DFT results

[r2SCAN] CuP4, (010) film, about 7 Å thick: density of states within about 0.2 eV of the Fermi energy = 0.314 states/eV per atom
[PBEsol] N₃NbTaV (P3m1, no. 156), C_{N} center (next to 3 Nb and 3 Ta), 8.33% C: density of states within about 0.4 eV of the Fermi energy = 0.277 states/eV per atom
[HSE12s] Mo₂Nb₄W₃(101̄0) surface (P3̄m1, no. 164), 15.6 Å film (remark: doubtful: it includes the strain energy of another functional's geometry): surface energy σ = 3.4 J m-2
[LDA] Nb2V3Fe (P63/mmc), neutral Fe-on-Nb antisite, 36-atom cell, from the pure elements (remark: doubtful: it includes the strain energy of another functional's geometry): formation energy E_f = 1.4 eV
[r2SCAN+rVV10] GeSnTe₃ (P3̄1m, no. 162), V_{Sn}⁰ center, 30-atom cell, from the pure elements: formation energy E_f = 1.6 eV
[HSE06] Ca₃MnNiO₆ (R3̄c, no. 167), Ni_{Mn}⁰ center, 44-atom cell (remark: not the ground state): calculated largest energy gap near the Fermi level = 3.211 eV, calculated energy gap between occupied and unoccupied states = 3.211 eV, net μ_spin per cell = 17 Bohr magnetons, max. atomic spin moment m_s = 2.722 Bohr magnetons
[HSE06] AlAuS₂(010) surface (P2/c, no. 13), 3.5 Å film: calculated energy band gap = 2.8 eV
[rMS-RPBEl] K3Ag3Sb2 (R-3m), Ge substituting for Sb, 1 in 8: net μ_spin per cell = 1 Bohr magnetons, max. atomic spin moment m_s = 0.207 Bohr magnetons
[optB88-vdW] HfIn₆Ti₅(001) surface (Immm, no. 71), 12.6 Å film: work function φ = 4.2 eV
[BEEF-vdW] GeSc₂Se (R3̄m, no. 166) (remark: doubtful: it includes the strain energy of another functional's geometry): E_form = -1.2 eV/atom
[SevenNet-l3i5 (machine-learned potential)] potassium hexafluoropalladate(IV) (P3̄m1, no. 164), Pdᵢ⁰ center, 27-atom cell, from the pure elements: formation energy E_f = 1.1 eV
[r2SCAN] FeNbO₆Ta (Cm, no. 8): max. atomic spin moment m_s = 3.644 Bohr magnetons, excess enthalpy over a mechanical mixture of C2/m FeNb₂O₆ and C2/m FeTa₂O₆ = -0.701 meV per atom
[HSE06] Mg₃O₇Zn₄ (C2, no. 5), F_{O} center (site 3 of 4), 1 in 14: calculated largest energy gap near the Fermi level = 3.084 eV, calculated energy gap between occupied and unoccupied states = 0.000 eV
[HSE06] Ir₄Ni₃PtRh₆ (P1, no. 1): density of states within about 0.4 eV of the Fermi energy = 0.899 states/eV per atom, excess enthalpy over a mechanical mixture of C2/m Ir₂Rh₃Pt₂ and C2/m Ir₂Rh₃Ni₂ = -0.717 meV per atom
[PBEsol] O₆Sc₂SrTi (Pmn2₁, no. 31), V_{O}⁰ center (site 1 of 4), 40-atom cell, from the pure elements: formation energy E_f = 5.4 eV
[HSE06] Hf₂NiTa(110) surface (P4/mmm, no. 123), 8.8 Å film: calculated energy band gap = 0.0 eV
[HISS] Eu₂O₂S(112̄0) surface (P3̄m1, no. 164), 5.8 Å film (remark: doubtful: differences from other cells or methods may come from unequal k-meshes, smearings or other settings): max. atomic spin moment m_s = 5.945 Bohr magnetons
[GAM] Pd₆Sb₄Sr (P6̄m2, no. 187), Pd_{Sb}⁰ center (9-fold site), 33-atom cell: density of states within about 0.4 eV of the Fermi energy = 0.550 states/eV per atom
[PBEsol] CoO₇P₂ (C2, no. 5), V_{O}⁰ center (site 1 of 4), 30-atom cell: density of states within about 0.4 eV of the Fermi energy = 0.396 states/eV per atom, spin polarization near the Fermi level = -59.46 %, net μ_spin per cell = 5 Bohr magnetons, max. atomic spin moment m_s = 1.706 Bohr magnetons
[LDA] Pt₄SSe₂Te₅ (P3m1, no. 156), V_{Pt}⁰ center (site 2 of 4), 36-atom cell (remark: doubtful: the average over energy may be far from the value at the Fermi level itself, and can even change the other way): density of states within about 0.4 eV of the Fermi energy = 0.377 states/eV per atom
[PBEsol] ordered Hg₀.₅Zn₀.₅S(100) surface (Pna2₁, no. 33), 10.2 Å film: surface energy σ = 0.3 J m-2
[PET-OMat-S (machine-learned potential)] MgScHfFe (P4mm): polycrystalline shear modulus in the Voigt-Reuss-Hill approximation = 24.96 GPa, polycrystalline Young's modulus (Hill) = 65.93 GPa, C11 = 146.6 GPa, C12 = 25.93 GPa, C13 = 59.74 GPa, C33 = 53.49 GPa
[HSE06] ordered Si₀.₅Sn₀.₅(010) surface (Pnnm, no. 58), 12.7 Å film, hydrogen-capped: calculated energy band gap = 1.4 eV
[r2SCAN] Al₃As₄In₄P₃ (Cm, no. 8), Ge_{Al} center (site 2 of 3), 1 in 9 (remark: doubtful): net μ_spin per cell = 0.333 Bohr magnetons, max. atomic spin moment m_s = 0.049 Bohr magnetons
[r2SCAN+D3(BJ)] MoSe₆V₂ (P1̄, no. 2), Ta_{Mo} center, 1 in 4: lattice parameter a = 3.329 angstrom, lattice constant b = 7.425 angstrom, lattice constant c = 8.095 angstrom, mean distance between the dopant and its 6 nearest neighbours = 2.567 angstrom, ΔV_atom/V_atom = 0.835 %
[HSE06] Co₅Cu₂Ni (Pmm2, no. 25), Fe_{Co} center (next to 8 Co and 4 Cu), 1 in 20: density of states within about 0.4 eV of the Fermi energy = 0.278 states/eV per atom, spin polarization near the Fermi level = -20.11 %, net μ_spin per cell = 42.68 Bohr magnetons, max. atomic spin moment m_s = 3.280 Bohr magnetons
[r2SCAN] CoO₂Pt delafossite, Ca_{Pt} center, 25% Ca: density of states within about 0.4 eV of the Fermi energy = 0.094 states/eV per atom
[PBEsol] FeB-type TiSi (Pnma): density of states within about 0.4 eV of the Fermi energy = 0.399 states/eV per atom
[r2SCAN] Li2HfZr3N6 (Cm): theoretical density = 6.474 g/cm³, mean NN distance = 2.186 angstrom, lattice parameter a = 16.48 angstrom, lattice constant b = 3.242 angstrom, lattice constant c = 5.618 angstrom, lattice angle β of the conventional cell = 109.9 deg
[PBEsol] Zr4C2SO (C2/m): V/N = 14 Å³/atom
[HSE12s] Na2SiN2 (C2/m): V/N = 16 Å³/atom
[r2SCAN+D3(BJ)] VSnS4 (P2/c): density of states within about 0.4 eV of the Fermi energy = 0.288 states/eV per atom, max. atomic spin moment m_s = 1.180 Bohr magnetons